LDA run on GeSc2SeTe3 in Imm2, (100) surface, 14.5 Å film (remark: doubtful: it includes the strain energy of another functional's geometry) finished: specific surface energy = 0.28 J m-2
PBE run on (11-20) RuNi surface in R-3m, No. 166, 6.6 Å film finished: specific surface energy = 2.49 J m-2
PBEsol run on (11-20) Si2CGe surface in R3m, No. 160, 8.5 Å film finished: specific surface energy = 0.55 J m-2
PBE run on (100) Ni5Pt surface in Cmmm, No. 65, 5.4 Å film finished: specific surface energy = 2.12 J m-2
r2SCAN run on (100) Pd2ThSi2 surface in I4/mmm, No. 139, 10.4 Å film finished: specific surface energy = 1.75 J m-2
PBE run on ZrTiNbN3 in Imm2, (010) surface, 6.6 Å film finished: specific surface energy = 1.28 J m-2
PET-OMat-S (machine-learned potential) run on (11-20) Al6NiRu surface in P-6m2, No. 187, 6.3 Å film finished: specific surface energy = 1.25 J m-2
SevenNet-0 (machine-learned potential) run on zirconium titanate (ZrTiO4) in P21/m, No. 11, (010)-oriented surface, 3.8 Å film finished: specific surface energy = 0.43 J m-2